Calculations on the band of the O-H stretch of hydrogen-bonded OH bonded to two Hf (one mode per cell) at the reacting site before the step O-H* + O-HfCl3* → (O)2HfCl2* + HCl (earlier: HfCl4 binds at O-H and loses Cl as HCl) on amorphous HfO2 with 6.7 OH per nm² (1.2 nm² cell) with r²SCAN+rVV10 (remark: such values missed their lab check in r2SCAN+rVV10; one small patch, and a learned potential made the glass) yield a harmonic wavenumber of 2540 cm-1 and a harmonic wavenumber with D in place of H of 1857 cm-1.
Calculations on Ca on La's site next to Mg on Al's site in rhombohedral LaAlO3 (space group R-3c) (in its lowest form at each charge) with DFT-HSE06 (remark: rough, as the host's stress is far from linear; the pair may not be bound; it may have changed its form; not checked against measurements) yield a change in formation energy at -2% biaxial strain in the (001) plane (charge -2, Fermi level at the valence band top) of 153 meV.